Calculated properties

Task: estimate the ωB97X-D3(BJ) result for gaseous MoCp2(OH)2⁺ (doublet, cation of: bis(cyclopentadienyl)dihydroxomolybdenum).
Answer: O–Mo–O angle 87 deg